- (0 1 0) orthorhombic Ti3B4 surface (space group #71), 6.5 Å film: DFT-r2SCAN workfunction 4.4 eV